Computed values

Q: What does PBEsol ΔSCF on r2SCAN+rVV10 geometries give for a surface Hf atom (bonded to 3 O and 4 F, and to F of the adsorbate; 2.2 Å below the adsorbate-free surface's top heavy atom) beside reacted F2 (split into 2 × F (on Hf)) on fluorinated m-HfO₂(1̄11) at a coverage of 18.3 F atoms nm⁻² (coverage 0.76 per nm²) (remark: its lab check passed, but had no case like this; the surface is metastable, as it has a lower form; other products may be lower; less sure for a transition metal in a compound)?
A: The core-level Hf 4f7/2 binding-energy shift (relative to the substrate's own line) is 1.15 eV.